At the PBEsol on HSE06 geometries level, a N dopant on a C site adjacent to a F dopant on a C site (NC–FC) in 4H-SiC (4H polytype, charge -1, spin 1/2, on the hexagonal site of C and the quasi-cubic site of C, about C1 symmetry, nucleus: C with 4 Si at 1.85 to 1.92 Å, 3.68 Å from the atom with the most spin) shows an isotropic HFCC for ¹³C of 18.8 MHz, an anisotropic ¹³C HFC A$_{aniso}$ (A∥ = A$_{iso}$ + 2A_aniso) of 1.92 MHz and a net spin within the atom's Voronoi cell of 0.022 electrons.